compound & symmetry & system & theory & result \\
\hline
Mg3Zn2Se5 & I-4m2 & - & DFT-r2SCAN & E$_{form}$ -1.20 eV atom⁻¹ \\
In$_{2}$Rh & #225 & at the lattice parameters of AuIn$_{2}$ & HISS & DOS near E$_{F}$ (about ±0.2 eV) 0.448 states/eV per atom; average v$_{F}$ 10.39 10⁵ m/s \\